Computed values

Task: estimate the r2SCAN meta-GGA result for In2PdCo (P4/mmm).
Answer: volume-specific absorption cross-section σ_abs/V of a small sphere in H₂O (400–700 nm) 16 μm²/μm³ and volume-specific absorption cross-section σ_abs/V of a small sphere in H₂O (700–1350 nm) 9.5 μm²/μm³